Computed values

Crystal	Space group	Case	Theory	Remark	one third of the trace of the isotropic elastic dipole tensor, Tr(P)/3 (positive if the defect expands the lattice) [eV]
rock-salt TiC	Fm-3m	Cr on Ti's site	r2SCAN	not checked against measurements	-4.5
rock-salt ZrN	Fm-3m	vacancy of Zr	r2SCAN	not checked against measurements	-5.2